## Ca<sub>3</sub>Al<sub>3</sub>Sn<sub>2</sub>NbO<sub>14</sub> [P321, #150]
DD-RSH-CAM results
calculated energy band gap: 6.40 eV

## Ti<sub>3</sub>Ni<sub>4</sub> [I4/mmm, #139], lattice fixed to that of Ti<sub>3</sub>Pd<sub>4</sub>
HSE12s results
calculated energy band gap: 0.00 eV